First-principles data

formula & case & theory & remark & result \\
\hline
amorphous In2O3 & 15 O atoms (those within 4 Å of the defect) at an O vacancy holding one H (charge +1; as H on metal; the missing O was bonded to 3 In; nearest metals In at 1.6 Å, In at 2.2 Å, In at 2.4 Å, In at 3.1 Å and In at 3.8 Å) & DFT-r2SCAN & not checked against measurements; a learned potential made the glass; includes a lasting rearrangement of the glass; without the cell's charged background, about 0.2 eV higher per unit of positive charge & average O 1s XPS binding-energy shift (initial-state approximation, referenced to the same atoms without the defect) 0.05 eV \\
amorphous In-Ga-Zn oxide (In:Ga:Zn = 4:1:1) & 13 non-hydroxyl O atoms (those within 4 Å of the defect) at interstitial H (charge +1; as a hydroxyl; nearest metals In at 2.7 Å, In at 2.8 Å, In at 2.9 Å, In at 3.0 Å and In at 3.1 Å) & DFT-r2SCAN & not checked against measurements; a learned potential made the glass; includes a lasting rearrangement of the glass; without the cell's charged background, about 0.2 eV higher per unit of positive charge & average O 1s XPS binding-energy shift (initial-state approximation, referenced to the same atoms without the defect) -0.03 eV \\
a-HfO$_{2}$/a-Al$_{2}$O$_{3}$ stack & model's 6 O atoms bonded to four Al in the amorphous Al2O3 in a stack & PBEsol on HSE06 geometries & atoms' shifts narrowly missed their lab check; one small model of the interface; the band offset between the layers probably has the wrong sign & mean initial-state O 1s binding energy shift relative to the average in the amorphous HfO$_{2}$ interior 0.23 eV; lowest initial-state contribution to the oxygen 1s chemical shift from the mean peak position inside the amorphous HfO$_{2}$ -0.15 eV; max initial-state ΔE$_{B}$(O 1s) relative to the average E$_{B}$ inside the amorphous HfO$_{2}$ 0.63 eV \\
amorphous In-Ga-Zn-O (In:Ga:Zn = 1:3:6) & 11 O atoms (those within 4 Å of the defect) at an O vacancy (charge 0; the missing O was bonded to 1 Ga and 3 Zn; nearest metals Zn at 1.4 Å, Zn at 1.6 Å, Zn at 2.0 Å, Ga at 2.5 Å and Zn at 2.9 Å) & DFT-r2SCAN & not checked against measurements; a learned potential made the glass & average O 1s XPS binding-energy shift (initial-state approximation, referenced to the same atoms without the defect) 0.04 eV \\
amorphous In-Ga-Zn-O (In:Ga:Zn = 1:1:2) & 18 O atoms (those within 4 Å of the defect) at an O vacancy holding two H (charge 0; as two H on metals; the missing O was bonded to 3 In and 1 Zn; nearest metals In at 2.1 Å, Zn at 2.3 Å, In at 2.5 Å, In at 2.6 Å and Zn at 3.4 Å) & DFT-r2SCAN & not checked against measurements; a learned potential made the glass; includes a lasting rearrangement of the glass & average O 1s XPS binding-energy shift (initial-state approximation, referenced to the same atoms without the defect) -0.06 eV \\
amorphous In-Zn oxide (In:Zn = 1:1) & 11 O atoms (those within 4 Å of the defect) at interstitial H (charge -1; as H on metal; nearest metals Zn at 1.7 Å, In at 1.8 Å, Zn at 2.7 Å, Zn at 2.8 Å and Zn at 2.8 Å) & DFT-r2SCAN & not checked against measurements; a learned potential made the glass; usually not the lowest form at this charge; without the cell's charged background, about 0.2 eV higher per unit of positive charge & average O 1s XPS binding-energy shift (initial-state approximation, referenced to the same atoms without the defect) -0.20 eV \\
amorphous Ga-Zn-O with Ga:Zn = 2:1 & 13 O atoms (those within 4 Å of the defect) at interstitial H (charge -1; as H on metal; nearest metals Ga at 1.7 Å, Ga at 1.8 Å, Ga at 3.2 Å, Ga at 3.3 Å and Ga at 3.6 Å) & DFT-r2SCAN & not checked against measurements; a learned potential made the glass; usually not the lowest form at this charge; includes a lasting rearrangement of the glass; without the cell's charged background, about 0.2 eV higher per unit of positive charge & average O 1s XPS binding-energy shift (initial-state approximation, referenced to the same atoms without the defect) -0.20 eV \\
a-InGaZnO$_{4}$ & 12 O atoms (those within 4 Å of the defect) at an O vacancy (charge +2; the missing O was bonded to 1 In, 2 Ga and 1 Zn; nearest metals In at 2.3 Å, Zn at 2.3 Å, Ga at 2.4 Å, Ga at 2.7 Å and Ga at 2.9 Å) & DFT-r2SCAN & not checked against measurements; a learned potential made the glass; includes a lasting rearrangement of the glass; without the cell's charged background, about 0.2 eV higher per unit of positive charge & average O 1s XPS binding-energy shift (initial-state approximation, referenced to the same atoms without the defect) 0.06 eV \\
amorphous Ga-Zn oxide (Ga:Zn = 1:1) & 11 O atoms (those within 4 Å of the defect) at an O vacancy (charge 0; the missing O was bonded to 2 Ga and 2 Zn; nearest metals Zn at 1.7 Å, Ga at 1.8 Å, Ga at 1.8 Å, Zn at 2.6 Å and Zn at 3.1 Å) & DFT-r2SCAN & not checked against measurements; a learned potential made the glass & average O 1s XPS binding-energy shift (initial-state approximation, referenced to the same atoms without the defect) 0.04 eV \\
amorphous In-Zn-O with In:Zn = 5:1 & 13 non-hydroxyl O atoms (those within 4 Å of the defect) at interstitial H (charge -1; as a hydroxyl; nearest metals In at 2.7 Å, In at 2.8 Å, In at 2.8 Å, In at 2.8 Å and In at 2.9 Å) & DFT-r2SCAN & not checked against measurements; a learned potential made the glass; metals trap two of the electrons, and in HSE06 such forms are almost never as stable as charge +1; includes a lasting rearrangement of the glass; without the cell's charged background, about 0.2 eV higher per unit of positive charge & average O 1s XPS binding-energy shift (initial-state approximation, referenced to the same atoms without the defect) -0.01 eV \\
amorphous Al$_{2}$O$_{3}$ on single-layer MoS$_{2}$ & model's 65 O atoms bonded to three Al in the amorphous Al2O3 in a stack & PBEsol on HSE06+D3(BJ) geometries & atoms' shifts narrowly missed their lab check; one small model of the interface & mean initial-state O 1s binding energy shift relative to the average in the amorphous Al$_{2}$O$_{3}$ interior -0.02 eV; lowest initial-state contribution to the oxygen 1s chemical shift from the mean peak position inside the amorphous Al$_{2}$O$_{3}$ -1.03 eV; max initial-state ΔE$_{B}$(O 1s) relative to the average E$_{B}$ inside the amorphous Al$_{2}$O$_{3}$ 1.44 eV \\
amorphous In-Ga-Zn-O (In:Ga:Zn = 5:1:6) & 10 O atoms (those within 4 Å of the defect) at an O vacancy (charge 0; the missing O was bonded to 1 In, 1 Ga and 1 Zn; nearest metals Ga at 1.5 Å, Zn at 1.7 Å, In at 2.4 Å, Zn at 3.2 Å and In at 3.7 Å) & DFT-r2SCAN & not checked against measurements; a learned potential made the glass & average O 1s XPS binding-energy shift (initial-state approximation, referenced to the same atoms without the defect) -0.13 eV \\
amorphous In-Ga-Zn-O (In:Ga:Zn = 2:1:1) & 12 O atoms (those within 4 Å of the defect) at interstitial H (charge -1; as H on metal; nearest metals Ga at 1.5 Å, In at 2.3 Å, In at 2.9 Å, In at 3.1 Å and In at 3.3 Å) & DFT-r2SCAN & not checked against measurements; a learned potential made the glass; usually not the lowest form at this charge; includes a lasting rearrangement of the glass; without the cell's charged background, about 0.2 eV higher per unit of positive charge & average O 1s XPS binding-energy shift (initial-state approximation, referenced to the same atoms without the defect) 0.16 eV \\
amorphous In-Ga-Zn-O (In:Ga:Zn = 1:1:4) & 10 O atoms (those within 4 Å of the defect) at interstitial H (charge -1; as H on metal; nearest metals Zn at 1.6 Å, Zn at 2.0 Å, Zn at 2.5 Å, Zn at 2.7 Å and Zn at 3.1 Å) & DFT-r2SCAN & not checked against measurements; a learned potential made the glass; usually not the lowest form at this charge; without the cell's charged background, about 0.2 eV higher per unit of positive charge & average O 1s XPS binding-energy shift (initial-state approximation, referenced to the same atoms without the defect) -0.16 eV \\
amorphous In-Ga-Zn-O (In:Ga:Zn = 5:1:3) & 12 non-hydroxyl O atoms (those within 4 Å of the defect) at interstitial H (charge +1; as a hydroxyl; nearest metals In at 2.5 Å, In at 2.7 Å, Zn at 2.8 Å, In at 2.9 Å and In at 3.0 Å) & DFT-r2SCAN & not checked against measurements; a learned potential made the glass; without the cell's charged background, about 0.2 eV higher per unit of positive charge & average O 1s XPS binding-energy shift (initial-state approximation, referenced to the same atoms without the defect) 0.05 eV \\
amorphous In-Ga-Zn-O (In:Ga:Zn = 1:3:2) & 14 non-hydroxyl O atoms (those within 4 Å of the defect) at interstitial H (charge -1; as a hydroxyl; nearest metals Zn at 2.5 Å, In at 2.7 Å, Ga at 2.8 Å, In at 2.8 Å and In at 3.0 Å) & DFT-r2SCAN & not checked against measurements; a learned potential made the glass; metals trap two of the electrons, and in HSE06 such forms are almost never as stable as charge +1; includes a lasting rearrangement of the glass; without the cell's charged background, about 0.2 eV higher per unit of positive charge & average O 1s XPS binding-energy shift (initial-state approximation, referenced to the same atoms without the defect) 0.00 eV \\